Simulation summary

The (11-20) face of PdVS2 (space group P-6m2) (film thickness 6.1 Å) was studied in HSEsol, where its WF equals 4.96 eV.
Within r²SCAN, the (100) face of PdTa (space group P4/nmm) (film thickness 8.2 Å) is found to have a WF of 4.04 eV.
Within GGA-PBEsol, the (101) face of RhMo2V3 (space group P4/mmm) (film thickness 5.7 Å) is found to have a WF of 3.91 eV.
Within LDA, the (11-20) surface of YScSe2 (space group P-3m1) (9.5 Å film) is found to have a WF of 3.19 eV.
Within HSE, the (001) face of RhMg2Ca8 (space group C2/m) (film thickness 6.7 Å) is found to have a WF of 3.03 eV.
The (010) face of Ag5Au7 (space group C2/m) (film thickness 13.0 Å) was studied in r2SCAN+D3(BJ)+SOC, where its WF equals 4.72 eV.
Within HSE, the (110) face of Cr2W3 (space group P4/mmm) (film thickness 4.3 Å) is found to have a WF of 4.78 eV.
A (001) thin film of CoLaGe2 (thickness ≈ 8 Å) was studied in r²SCAN, where its WF equals 3.89 eV.
Within HSE, the (100) surface of SrNi2Si (space group Pmmn) (7.9 Å film) is found to have a WF of 3.27 eV.
Within HSE, the (100) face of SnLaMg (space group P4/nmm) (film thickness 18.4 Å) is found to have a WF of 3.43 eV.
The (11-20) face of Sn6CuAu3Ni2 (space group P-31m) (film thickness 7.2 Å) was studied in HSE12, where its WF equals 4.18 eV.
Within SOGGA, the (11-20) face of CuNi2Y (space group R-3m) (film thickness 4.0 Å) is found to have a WF of 4.25 eV.
The (11-20) face of GaYGe (space group P3m1) (film thickness 8.2 Å) was studied in GGA-PBEsol, where its WF equals 4.13 eV.
Within v2-sregTM, the (001) surface of CuI2Br (space group P21/m) (10.3 Å film) is found to have a WF of 5.49 eV.
The (110) face of AuPdYMg (space group F-43m) (film thickness 11.9 Å) was studied in rMS-RPBEl, where its WF equals 3.21 eV.
Within r²SCAN, the (11-20) face of Ge3C (space group R-3m) (film thickness 9.1 Å) is found to have a WF of 4.62 eV.